Computed values

| Compound | Case | Functional | Remark | d_min(Zn-Zn) in the cluster [angstrom] | min. distance to a surface sulfur atom [angstrom] | net Bader charge of the cluster [e] | Σm_Hirshfeld over the cluster atoms (spin only) [μ_B] | Cluster/support interaction energy with the isolated cluster kept at its adsorbed geometry (positive for attraction) [eV] |
|---|---|---|---|---|---|---|---|---|
| Zn3 cluster adsorbed on monolayer MoS2 | lowest-energy 3D or upright configuration | r²SCAN+rVV10 | the heaped form may be barely stable, or a saddle | 2.52 | 2.64 | 0.50 | 0.0 | 0.64 |